Calculated properties

LiCd2GaO4 (I-42m) by MACE-MPA-0 (machine-learned potential) -> volume 14 Å³/atom
BaSrSn (F-43m) by vdW-DF2 -> computed band gap 0.4 eV
Al2GaInSb4 (Cm) by r²SCAN -> volume 31 Å³/atom
Mg5SSeTe3 (R3m), -1.6% uniaxial strain along [0001] by HSE -> computed smallest direct gap 2.606 eV
beta-Mg2P2O7 (C2/m) by HSE -> density 3.140 g/cm³, mean distance to the nearest neighbour 1.620 Å, lattice constant a 6.468 Å, lattice constant b 8.302 Å, lattice constant c 4.514 Å, β of the conventional cell 103.8 °; vs experiment: Mg2P2O7 (monoclinic, P21/c): density = 3.06 g/cm³
CrSi2 (P6422) by PET-OMat-S (machine-learned potential) -> formation energy -0.3 eV/atom; vs experiment: formation enthalpy = -23.1 kcal/mol (298 K)
Ca2MgN2 (C2/m) by HSE -> lattice constant a 11.47 Å, lattice constant b 4.818 Å, lattice constant c 7.390 Å, density 2.516 g/cm³, mean distance to the nearest neighbour 2.166 Å, β of the conventional cell 121.1 °
C4GeSi3Sn2 (R3m), at 6 GPa by r²SCAN -> volume 14 Å³/atom
AuBi3Pt (P21/m) by r²SCAN -> lowest optical phonon at the zone centre (negative if imaginary) 26.26 cm⁻¹
AgBa2Cu (R3m), -1% biaxial strain in the (11-20) plane by PBEsol+D3(BJ) -> density of states within about 0.2 eV of the Fermi level 0.686 states/eV per atom, mean Fermi velocity 3.645 10⁵ m/s
NbInSn (Cmcm) by r²SCAN -> lowest optical phonon at the zone centre (negative if imaginary) 68.94 cm⁻¹
Mo4C (I41/amd) by PET-OMat-S (machine-learned potential) -> volume 14 Å³/atom
CsF2 (I4/mmm) by r²SCAN -> density of states within about 0.2 eV of the Fermi level 0.595 states/eV per atom, mean Fermi velocity 3.922 10⁵ m/s
InY5 (P4/mmm) by r²SCAN -> volume 31 Å³/atom
AsGaIn5P5 (P3m1), +1% biaxial strain in the (11-20) plane by r2SCAN+SOC -> energy relative to the unstrained cell 2.136 meV/atom, mean in-plane stress, positive in tension 1.350 GPa
CuNb2Ti3 (P4/mmm) by GGA-PBEsol -> density of states within about 0.2 eV of the Fermi level 1.448 states/eV per atom, Drude plasma energy (mean over directions) 5.066 eV, Drude plasma energy (in the basal plane) 5.812 eV, Drude plasma energy (along c) 3.070 eV, resistivity times mean free path, ρλ (mean over directions) 6.576 10⁻¹⁶ Ω m², resistivity times mean free path, ρλ (in the basal plane) 5.027 10⁻¹⁶ Ω m²
AsGa6NP4 (R3) by GGA-PBEsol -> hole mass (harmonic mean over directions) 0.351 m_e, shear modulus (Hill average) 54.28 GPa, Young's modulus (Hill average) 135.7 GPa, elastic constant C11 170.1 GPa, elastic constant C12 58.83 GPa, elastic constant C13 38.66 GPa
GaInLi2Te4 (I-42m) by GGA-PBEsol (remark: doubtful) -> mean electronic relative permittivity 7.946, long-wavelength refractive index (mean over directions) 2.819
Mg2Hg2S3Se (R3m) by SOGGA -> computed smallest direct gap 0.241 eV
CuInSn2 (P4/mmm) by LDA -> density of states within about 0.2 eV of the Fermi level 0.424 states/eV per atom
Ba4SSe3 (Cmmm), +2.4% biaxial strain in the (100) plane, other dimensions held by HSE -> computed smallest direct gap 2.921 eV
Li2CdI4 (Cmmm) by HSE -> computed band gap 3.2 eV
HgSSeZn (Cc), +2.4% uniaxial strain along [010], other dimensions held by HSE -> computed smallest direct gap 1.128 eV, energy relative to the unstrained cell 4.263 meV/atom, uniaxial stress, positive in tension 2.305 GPa
CNbRuZr (P63mc) by r²SCAN -> formation energy -0.5 eV/atom